crystal; space group; system; theory; remark; result
ordered Ta0.5Nb1.5V3Al; R3m; -; DFT-PBEsol; -; ΔHf -0.13 eV atom⁻¹
rubidium hexafluorozirconate; Fm-3m; -; DFT-PBEsol; -; incompressibility 15 GPa
Rh-Cu compound RhCu; P4/nmm; -; DFT-r2SCAN; -; ΔHf 0.03 eV atom⁻¹
CsZn4P2As; P4/mmm; -; PBEsol+SOC; -; ΔHf -0.29 eV atom⁻¹
La3SbBi2; P-3m1; -; DFT (LDA); -; "DOS near EF (about ±0.2 eV) 0.156 states/eV per atom; shear modulus (VRH average) 30.89 GPa; Young's modulus E in the Hill approximation 78.67 GPa; elastic stiffness constant C11 97.62 GPa; elastic stiffness constant C12 29.80 GPa; elastic stiffness constant C13 46.26 GPa"
Fe-Co-Pt compound Fe2Co3Pt; P4mm; -; DFT-r2SCAN; -; softest optical mode frequency at q = 0 (negative if unstable) 90.60 cm-1
Hf2TiTe6; C2/m; -; optB88-vdW; -; calculated Eg 0.00 eV
Sc-Ag-Cu-In compound ScAgCuIn; F-43m; -; AM05; -; "DOS near EF (about ±0.2 eV) 0.376 states/eV per atom; mean magnitude of the group velocity on the Fermi surface 5.970 10⁵ m/s"
ordered Ti2Mo0.5W0.5Al3; C2/m; -; r²SCAN+D3(BJ)-ATM; -; volume per atom 15.4 Å³/atom
Lu4Ti2MgZnN2; I4/mmm; -; DFT-HSE06; -; ΔHf -0.75 eV atom⁻¹
ordered K0.5Na0.5PbBr3; R3; +0.8% strain applied along the [1-100] axis; DFT-PBEsol; -; static dielectric constant κ 16.0
Zn-Co-Al compound ZnCo3Al2; P4/mmm; constrained to the MgCo3Al2 lattice; DFT-HSE06; -; DOS near EF (about ±0.2 eV) 0.218 states/eV per atom
SrHfP2O8; P-3m1; -; DFT-r2SCAN; -; volume per atom 13.9 Å³/atom
ordered Ga0.75Al0.25Sb; Amm2; -; DFT-r2SCAN; -; ΔHf -0.24 eV atom⁻¹
HfCu2; P6/mmm; +1.5% biaxial strain in the (0001) plane; DFT-HSE06; -; volume per atom 15.5 Å³/atom
Zr-Ta-Hf compound ZrTaHf2; Fm-3m; -; MACE-MPA-0 (machine-learned potential); -; softest optical mode frequency at q = 0 (negative if unstable) -69.94 cm-1
manganese mercury telluride Mn3HgTe4; Pm; -; SevenNet-l3i5 (machine-learned potential); not the ground state; softest optical mode frequency at q = 0 (negative if unstable) 23.04 cm-1
copper mercury aluminum sulfide CuHg2AlS4; I-42m; -; HISS; -; calculated Eg 2.05 eV
Pt-Cu compound PtCu3; Pm-3m; -; PET-OMAD-S (machine-learned potential); -; softest optical mode frequency at q = 0 (negative if unstable) 134.6 cm-1
Y-Au-Zn-Al compound YAuZnAl2; I4mm; constrained to the YCuZnAl2 lattice; DFT-r2SCAN; -; room-temperature resistivity 11.7 uOhm cm
In-Au-Sn compound InAuSn; F-43m; -; PET-OMat-S (machine-learned potential); -; ΔHf -0.19 eV atom⁻¹
ordered Zr0.5Ti1.5C; Pm; -; DFT-HSE06; -; ΔHf -0.74 eV atom⁻¹
Hf-Mo-Tl-In compound Hf6Mo3TlIn2; Cmmm; -; HSE03; -; calculated Eg 0.00 eV
gold nickel sulfide AuNiS2; R-3m; -; PBEsol+DMFT; -; "largest screened d-shell local moment in the paramagnetic phase 0.279 Bohr magnetons; largest instantaneous d-electron local moment 1.134 Bohr magnetons; mass enhancement m*/m 1.357"